DFT results

SrVO2N in P4mm by DFT-r2SCAN => mass per unit volume 4.90 g/cm^3, cohesive energy per atom 5.76 eV atom⁻¹
AgPb3SbTe5 in R3m by r²SCAN+rVV10 => mass per unit volume 7.80 g/cm^3, E_hull (compound itself excluded from the hull) 27 meV per atom, cohesive energy per atom 3.09 eV atom⁻¹
tellurium (Te) in I4/mmm by r²SCAN+rVV10 => mass per unit volume 6.80 g/cm^3, cohesive energy per atom 2.36 eV atom⁻¹, electronic density of states at the Fermi level N(EF) 0.683 per eV per atom; vs experiment: Te (P3121): cohesive energy = 46 kcal/mol (heat of sublimation); Te (hexagonal (trigonal symmetry), P3121): density = 6.24 g/cm³ (298 K)
RhZn2 in Cmcm by DFT-r2SCAN => mass per unit volume 9.62 g/cm^3, E_hull (compound itself excluded from the hull) -4 meV per atom, cohesive energy per atom 3.22 eV atom⁻¹, electronic density of states at the Fermi level N(EF) 0.21 per eV per atom
Ga4GeSiS4 in R3m by r²SCAN+rVV10 => mass per unit volume 3.89 g/cm^3, E_hull (compound itself excluded from the hull) 30 meV per atom, cohesive energy per atom 3.92 eV atom⁻¹
BeIBr in Cmmm by rev-vdW-DF2 => mass per unit volume 3.82 g/cm^3, E_hull (compound itself excluded from the hull) 22 meV per atom
PbPoO3 in P4_1 by DFT-r2SCAN => mass per unit volume 8.94 g/cm^3, E_hull (compound itself excluded from the hull) 47 meV per atom, cohesive energy per atom 3.81 eV atom⁻¹
Ta3O7F in Cmm2 by r²SCAN+rVV10 => mass per unit volume 8.48 g/cm^3, E_hull (compound itself excluded from the hull) -18 meV per atom, cohesive energy per atom 7.37 eV atom⁻¹
PrPdSb in P63mc by DFT-r2SCAN => mass per unit volume 8.27 g/cm^3, E_hull (compound itself excluded from the hull) 12 meV per atom, electronic density of states at the Fermi level N(EF) 0.22 per eV per atom
Cs2LaAcO4 in P-3m1 by DFT-r2SCAN => mass per unit volume 6.57 g/cm^3, E_hull (compound itself excluded from the hull) 7 meV per atom, cohesive energy per atom 5.28 eV atom⁻¹
potassium monouranate (K2UO4) in I4/mmm by r²SCAN+rVV10 => mass per unit volume 5.15 g/cm^3, E_hull (compound itself excluded from the hull) -62 meV per atom, cohesive energy per atom 5.62 eV atom⁻¹
Ga2Al(AsO4)3 in C2 by DFT-HSE06 => mass per unit volume 3.20 g/cm^3, E_hull (compound itself excluded from the hull) 0 meV per atom
HfBeB in P-6m2 by DFT-PBE => mass per unit volume 9.70 g/cm^3, E_hull (compound itself excluded from the hull) -13 meV per atom, cohesive energy per atom 6.07 eV atom⁻¹, electronic density of states at the Fermi level N(EF) 0.33 per eV per atom
Sb2As2S5I2 in C2 by r²SCAN+rVV10 => mass per unit volume 4.31 g/cm^3, E_hull (compound itself excluded from the hull) 35 meV per atom, cohesive energy per atom 2.98 eV atom⁻¹
ordered Rb0.5Na0.5As in C222_1 by r²SCAN+rVV10 => mass per unit volume 3.54 g/cm^3, cohesive energy per atom 2.56 eV atom⁻¹
PtCdSn in R-3m by DFT-r2SCAN => mass per unit volume 10.83 g/cm^3, E_hull (compound itself excluded from the hull) -9 meV per atom, cohesive energy per atom 3.79 eV atom⁻¹, electronic density of states at the Fermi level N(EF) 0.38 per eV per atom
gallium oxide chloride (GaOCl) in Pca2_1 by r²SCAN+rVV10 => mass per unit volume 3.44 g/cm^3, E_hull (compound itself excluded from the hull) 2 meV per atom, cohesive energy per atom 4.20 eV atom⁻¹
GaAsCl8 in F-43m by r²SCAN+D4 => mass per unit volume 2.44 g/cm^3, E_hull (compound itself excluded from the hull) 27 meV per atom
lithium indium ditelluride (LiInTe2) in P-4m2 by r²SCAN+rVV10 => mass per unit volume 4.82 g/cm^3, E_hull (compound itself excluded from the hull) 7 meV per atom, cohesive energy per atom 3.06 eV atom⁻¹; vs experiment: LiInTe2 (tetragonal, I-42d): density = 4.87 g/cm³
Hf2Nb4Ag in I4/mmm by DFT-r2SCAN => mass per unit volume 10.44 g/cm^3, E_hull (compound itself excluded from the hull) 38 meV per atom, cohesive energy per atom 5.91 eV atom⁻¹, electronic density of states at the Fermi level N(EF) 1.12 per eV per atom
Sb2TeSe2 in P-3m1 by r²SCAN+rVV10 => mass per unit volume 5.96 g/cm^3, E_hull (compound itself excluded from the hull) 52 meV per atom, cohesive energy per atom 2.89 eV atom⁻¹
K4Li3Be3(BF4)F12 in Cc by r²SCAN+rVV10 => mass per unit volume 2.17 g/cm^3, E_hull (compound itself excluded from the hull) 28 meV per atom, cohesive energy per atom 4.82 eV atom⁻¹
chalcopyrite BeCN2 by DFT-r2SCAN => mass per unit volume 3.34 g/cm^3, E_hull (compound itself excluded from the hull) 130 meV per atom, cohesive energy per atom 5.71 eV atom⁻¹
CaOsCdH6 in F-43m by r²SCAN+D3 => mass per unit volume 6.79 g/cm^3, E_hull (compound itself excluded from the hull) -21 meV per atom